| Formula | Symmetry | System | Theory | Result | lab value |
|---|---|---|---|---|---|
| Hf2Zr3Se10 | R-3m | - | MACE-MPA-0 (machine-learned potential) | elastic stiffness c44 21.60 GPa; VRH Poisson's ratio 0.281; polycrystalline longitudinal elastic wave velocity vl 4.457 km s⁻¹; polycrystalline transverse sound velocity 2.461 km s⁻¹; θD from elastic constants 291.2 K | - |
| wurtzite GaP | - | - | MACE-MPA-0 (machine-learned potential) | elastic stiffness c44 35.96 GPa | - |
| hexagonal Mo1 N2 Ti1 | P-6 | - | PET-OMat-S (machine-learned potential) | elastic stiffness c44 129.3 GPa; VRH Poisson's ratio 0.287; polycrystalline longitudinal elastic wave velocity vl 8.085 km s⁻¹; polycrystalline transverse sound velocity 4.416 km s⁻¹; θD from elastic constants 669.0 K | - |
| trigonal Mg6 S3 Se2 Te1 | P3m1 | - | PET-MAD-S 1.6 (machine-learned potential) | elastic stiffness c44 16.28 GPa | - |
| AgCuAl | P3m1 | - | PET-OMat-S (machine-learned potential) | elastic stiffness c44 32.86 GPa; VRH Poisson's ratio 0.364; polycrystalline longitudinal elastic wave velocity vl 4.548 km s⁻¹; polycrystalline transverse sound velocity 2.102 km s⁻¹; θD from elastic constants 285.1 K | - |
| rhombohedral Ge1 Mg4 O12 Si1 Sn2 | R3 | - | MACE-MPA-0 (machine-learned potential) | elastic stiffness c44 102.7 GPa; VRH Poisson's ratio 0.263; polycrystalline longitudinal elastic wave velocity vl 7.967 km s⁻¹; polycrystalline transverse sound velocity 4.515 km s⁻¹; θD from elastic constants 685.0 K | - |
| tetragonal Co1 Pt1 Si4 | I4_1/amd | - | MACE-MPA-0 (machine-learned potential) | elastic stiffness c44 45.27 GPa | - |
| cubic Ag1 Al1 Rh1 Ru1 | F-43m | - | GGA-PBE | elastic stiffness c44 97.29 GPa; orientationally averaged unscreened plasma frequency 4.246 eV; orientationally averaged ρλ figure of merit 8.694 10⁻¹⁶ Ω m²; VRH Poisson's ratio 0.353; polycrystalline longitudinal elastic wave velocity vl 5.218 km s⁻¹; polycrystalline transverse sound velocity 2.486 km s⁻¹ | - |
| tetragonal C1 Ge1 Sn2 | P-4m2 | - | PET-OMat-S (machine-learned potential) | elastic stiffness c44 42.50 GPa; VRH Poisson's ratio 0.292; empirical-model Hv 4.796 GPa; polycrystalline longitudinal elastic wave velocity vl 4.279 km s⁻¹; polycrystalline transverse sound velocity 2.319 km s⁻¹; θD from elastic constants 272.3 K | - |
| trigonal Pt1 S4 Sn1 | P3m1 | - | MACE-MPA-0+D3(BJ) (machine-learned potential) | elastic stiffness c44 7.80 GPa; VRH Poisson's ratio 0.316 | - |
| Ag2PbHfO4 | P-3m1 | - | MACE-MPA-0 (machine-learned potential) | elastic stiffness c44 4.37 GPa | - |
| rhombohedral Bi1 Li2 Nb1 O6 | R-3 | - | SevenNet-l3i5 (machine-learned potential) | elastic stiffness c44 72.90 GPa; VRH Poisson's ratio 0.273; polycrystalline longitudinal elastic wave velocity vl 5.958 km s⁻¹; polycrystalline transverse sound velocity 3.329 km s⁻¹; θD from elastic constants 485.5 K | - |
| hexagonal Fe1 Ge2 Mn1 | P6/mmm | - | PET-OMat-S (machine-learned potential) | elastic stiffness c44 74.95 GPa | - |
| tetragonal ordered InAs0.5Sb0.5 | P-4m2 | using the In2PSb cell parameters | r²SCAN | elastic stiffness c44 32.73 GPa; VRH Poisson's ratio 0.324; polycrystalline longitudinal elastic wave velocity vl 4.048 km s⁻¹; polycrystalline transverse sound velocity 2.065 km s⁻¹; θD from elastic constants 221.2 K | - |
| trigonal Bi5 Sb1 Se3 Te3 | P3m1 | - | rVV10 | elastic stiffness c44 25.82 GPa; VRH Poisson's ratio 0.265 | - |
| trigonal Ag1 Bi1 In1 Ni2 | P3m1 | - | SevenNet-0 (machine-learned potential) | elastic stiffness c44 17.56 GPa; VRH Poisson's ratio 0.397; polycrystalline longitudinal elastic wave velocity vl 3.412 km s⁻¹; polycrystalline transverse sound velocity 1.413 km s⁻¹; θD from elastic constants 179.1 K | - |
| hexagonal Cd1 O1 | P6_3mc | - | r²SCAN | elastic stiffness c44 14.81 GPa; VRH Poisson's ratio 0.430; polycrystalline longitudinal elastic wave velocity vl 4.443 km s⁻¹; polycrystalline transverse sound velocity 1.559 km s⁻¹; θD from elastic constants 208.0 K | Cd1 O1 (NaCl structure, Fm-3m): Debye temperature 255 K (diffraction, neutral-atom scattering factors, X-ray Debye-Waller factors) |
| tetragonal Co2 Ga2 Hf1 | I4/mmm | - | MACE-MPA-0 (machine-learned potential) | elastic stiffness c44 56.78 GPa; VRH Poisson's ratio 0.382 | - |
| SrMgS2 | R-3m | - | PET-MAD-S 1.6 (machine-learned potential) | elastic stiffness c44 43.10 GPa | - |
| tetragonal ordered Sc0.5Ga0.5N | P4/mmm | at 6 GPa | GGA-PBE | elastic stiffness c44 154.1 GPa | - |